DFT results

## Sc2HfTl in P4/mmm
v2-sregTM results
density of states within about 0.4 eV of the Fermi energy: 1.014 states/eV per atom

## Sn₄Ga₂ZrHf in #67, 2 + 2 superlattice
DFT-r2SCAN results
density of states within about 0.4 eV of the Fermi energy: 0.567 states/eV per atom

## VNbC₂ in #123, 1 + 1 superlattice
HISS results
density of states within about 0.4 eV of the Fermi energy: 0.364 states/eV per atom

## GaAlCo₂Sc in #65, 1 + 1 superlattice
DFT-r2SCAN results
density of states within about 0.4 eV of the Fermi energy: 0.609 states/eV per atom

## Pt₂Fe₄NbTa in #123, 1 + 1 superlattice
DFT (LDA) results
density of states within about 0.4 eV of the Fermi energy: 0.966 states/eV per atom
spin polarization P close to the Fermi level: -45.75 %
max. atomic spin moment ms: 1.506 μB

## PtAg3 in Pm-3m
DFT-HSE06 results
remark: doubtful
density of states within about 0.4 eV of the Fermi energy: 0.214 states/eV per atom

## Ni₂PtPdGe₂ in #99, 1 + 1 superlattice
DFT (LDA) results
density of states within about 0.4 eV of the Fermi energy: 0.244 states/eV per atom

## CdSn₂GeSeSTe₂ in #6, 2 + 2 superlattice
rev-vdW-DF2 results
density of states within about 0.4 eV of the Fermi energy: 0.167 states/eV per atom

## NaPoSeS in I-4m2, 1 + 1 superlattice
mTASK results
remark: doubtful
density of states within about 0.4 eV of the Fermi energy: 0.221 states/eV per atom

## AgCuRh₂Zr₈ in #51, 2 + 2 superlattice
DFT (LDA) results
density of states within about 0.4 eV of the Fermi energy: 0.690 states/eV per atom

## GaRhMo₃V₃ in #146, 1 + 1 superlattice
AM05 results
density of states within about 0.4 eV of the Fermi energy: 1.108 states/eV per atom

## vanadium antimonide in #191
DFT-r2SCAN results
density of states within about 0.4 eV of the Fermi energy: 0.768 states/eV per atom

## Ce2Au2SiGe in P3m1, 1 + 1 superlattice
TM results
density of states within about 0.4 eV of the Fermi energy: 1.534 states/eV per atom
spin polarization P close to the Fermi level: 68.02 %
max. atomic spin moment ms: 0.873 μB

## WFeP₂ in #194
DFT-r2SCAN results
density of states within about 0.4 eV of the Fermi energy: 0.682 states/eV per atom

## YCaSeS in #99, 2 + 2 superlattice
DFT-HSE06 results
density of states within about 0.4 eV of the Fermi energy: 0.251 states/eV per atom

## Ta₂Ti₂C₃ in #12
DFT-r2SCAN results
density of states within about 0.4 eV of the Fermi energy: 0.349 states/eV per atom

## InAu₆Ag in #187
r2SCAN+D3(BJ) results
remark: doubtful: the k-mesh, or the interpolation on it, may be too coarse
density of states within about 0.4 eV of the Fermi energy: 0.255 states/eV per atom

## Zr2Si in P4/nmm
sX-LDA results
density of states within about 0.4 eV of the Fermi energy: 0.645 states/eV per atom

## purple plague (AuAl2) in Fm-3m
WC results
density of states within about 0.4 eV of the Fermi energy: 0.300 states/eV per atom
Voigt–Reuss–Hill shear modulus: 38.49 GPa
polycrystalline Young's modulus (Hill): 103.2 GPa
C11: 145.2 GPa
C12: 89.14 GPa
C44: 47.61 GPa

## CuCrTe2 in R-3m
DFT (LDA) results
density of states within about 0.4 eV of the Fermi energy: 0.219 states/eV per atom
spin polarization P close to the Fermi level: 72.84 %
max. atomic spin moment ms: 3.088 μB

## TaSe2 in R-3m
rev-vdW-DF2 results
density of states within about 0.4 eV of the Fermi energy: 0.487 states/eV per atom

## AuAg in #57, 2 + 2 superlattice
MS2 results
density of states within about 0.4 eV of the Fermi energy: 0.294 states/eV per atom

## Co₂VSi₃ in #160
r2SCAN+rVV10 results
density of states within about 0.4 eV of the Fermi energy: 0.454 states/eV per atom

## InHfSc₂ in #123
v2-sregTM results
density of states within about 0.4 eV of the Fermi energy: 0.969 states/eV per atom

## Pd₂Mo in #139
WC results
density of states within about 0.4 eV of the Fermi energy: 0.763 states/eV per atom

## ordered GeAs₀.₅P₀.₅ in #39, 2 + 2 superlattice
DFT-r2SCAN results
density of states within about 0.4 eV of the Fermi energy: 0.230 states/eV per atom

## Nb4Te4SeS in Cm, 1 + 1 superlattice
DFT-r2SCAN results
density of states within about 0.4 eV of the Fermi energy: 0.354 states/eV per atom

## Ag₃Cu₂Zr in #44
DFT-r2SCAN results
density of states within about 0.4 eV of the Fermi energy: 0.470 states/eV per atom

## FeCoRuGe in F-43m, 1 + 1 superlattice
DFT-PBEsol results
density of states within about 0.4 eV of the Fermi energy: 0.839 states/eV per atom
spin polarization P close to the Fermi level: -49.68 %
Voigt–Reuss–Hill shear modulus: 81.31 GPa
polycrystalline Young's modulus (Hill): 218.1 GPa
maximum phonon frequency at Γ (simulation cell): 243.5 1/cm
max. atomic spin moment ms: 2.870 μB

## Nb₂Se₃ in #11
GFN1-xTB (tight binding) results
density of states within about 0.4 eV of the Fermi energy: 1.059 states/eV per atom

## NaPoSe₂ in #141
DFT-HSE06 results
density of states within about 0.4 eV of the Fermi energy: 0.177 states/eV per atom

## YLaC₄ in #123, 1 + 1 superlattice
DFT-PBEsol results
density of states within about 0.4 eV of the Fermi energy: 0.304 states/eV per atom